DFT results

Calculations on LiMnP2S6 [C2, monoclinic] with r2SCAN+rVV10 yield an energy above the convex hull of 9 meV atom⁻¹, a cohesive energy of the solid of 3.74 eV per atom and a theoretical density of 2.64 g/cm^3. With r²SCAN, we obtain for Sr2NiPd3Ga4 [P-4m2, tetragonal] an average volume per atom of 19.4 Å³/atom.